Calculations on interstitial O in wurtzite ZnO (P63mc) (in its lowest form at each charge) with HSE06 (remark: not checked against measurements) yield a CTL (+1/0) referenced to the valence band edge, cell volume changed hydrostatically by -1.5% of 0.639 eV, a CTL (+1/0) referenced to the valence band edge, cell volume changed hydrostatically by +1.5% of 0.727 eV, an ε(+1/0) − E$_{VBM}$ at -2% biaxial (001) strain of 0.615 eV, an ε(+1/0) − E$_{VBM}$ at +2% biaxial (001) strain of 0.758 eV, a Fermi level above E$_{V}$ at which the stable charge state changes between +1 and 0, for the lowest-energy defect orientation at -1% strain under uniaxial stress along [100] of 0.651 eV and a Fermi level above E$_{V}$ at which the stable charge state changes between +1 and 0, for the lowest-energy defect orientation at +1% strain under uniaxial stress along [100] of 0.687 eV. Calculations on a vacancy–H defect pair (v$_{\mathrm{Ga}}$–H$_{\mathrm{i}}$) in CuAu-I ordered As$_{2}$GaIn (ordered alloy, lowest-energy configuration for each charge state) with HSE06 (remark: not checked against measurements) yield a CTL (-1/-2) referenced to the valence band edge, cell volume changed hydrostatically by -1.5% of 0.325 eV, a CTL (-1/-2) referenced to the valence band edge, cell volume changed hydrostatically by +1.5% of 0.360 eV, an ε(-1/-2) − E$_{VBM}$ at -2% biaxial (001) strain of 0.216 eV, an ε(-1/-2) − E$_{VBM}$ at +2% biaxial (001) strain of 0.420 eV, a Fermi level above E$_{V}$ at which the stable charge state changes between -1 and -2, for the lowest-energy defect orientation at -1% strain under uniaxial stress along [100], indexed on the tetragonal cell of 0.277 eV and a Fermi level above E$_{V}$ at which the stable charge state changes between -1 and -2, for the lowest-energy defect orientation at +1% strain under uniaxial stress along [100], indexed on the tetragonal cell of 0.338 eV.